Simulation summary

| Formula | Method | Remark | Result |
|---|---|---|---|
| a-SnO2-SiO2-In2O3 (molar ratio 66.7:30.8:2.6) | r2SCAN with HSE06's shift | a learned potential made the glass | calculated optical band gap Eg from the Tauc plot 2.93 eV; refractive index n at λ = 633 nm 1.890 |
| a-Ge46Se27Si17Te10 | r2SCAN with HSE06's shift | a learned potential made the glass | refractive index n at λ = 1550 nm 3.731 |
| a-ZnO-SnO2-GeO2-Al2O3 (molar ratio 44.9:28.9:19.3:7) | r2SCAN+rVV10 | a learned potential made the glass | density (d) 5.457 g cm⁻³; Young's modulus E 108 GPa; mean cation coordination number 4.88; mean bond length 1.963 angstrom; energy of formation ΔEf -1.89 eV per atom |
| amorphous Sb24As23Te53 | r2SCAN+D3 | a learned potential made the glass | per-atom formation energy 0.0507 eV per atom |
| a-SnO2-ZnO-Al2O3-Ga2O3 (molar ratio 49.7:34.7:8.1:7.5) | r2SCAN with HSE06's shift | a learned potential made the glass | refractive index n at λ = 633 nm 1.992 |
| amorphous Co74P17B9 | r²SCAN | a learned potential made the glass | density (d) 7.955 g cm⁻³; average coordination number 11.7; mean bond length 2.430 angstrom; energy of formation ΔEf -0.0968 eV per atom |
| a-In0.82Zn0.12Ga0.06O1.44 | r2SCAN+rVV10 | a learned potential made the glass | density (d) 6.722 g cm⁻³; Young's modulus E 113 GPa; mean cation coordination number 5.42; mean bond length 2.136 angstrom; energy of formation ΔEf -1.78 eV per atom |
| a-SiO1.11N0.6 | r2SCAN with HSE06's shift | a learned potential made the glass | calculated optical band gap Eg from the Tauc plot 5.01 eV; refractive index n at λ = 633 nm 1.669 |